Simulation summary

In5Ga5Bi (P-6m2) by DFT (r2SCAN) -> real part ε1 of the complex permittivity for 633 nm light -35, Im(ε) at 633 nm 29
Ba₂HgBi₂ (#36) by r²SCAN+rVV10 -> real part ε1 of the complex permittivity for 633 nm light 15, Im(ε) at 633 nm 17
LaCuAs₂ (#129) by DFT (r2SCAN) -> real part ε1 of the complex permittivity for 633 nm light 6.4, Im(ε) at 633 nm 10
MgAg₃Al₂ (#194) by DFT (r2SCAN) -> real part ε1 of the complex permittivity for 633 nm light -16, Im(ε) at 633 nm 20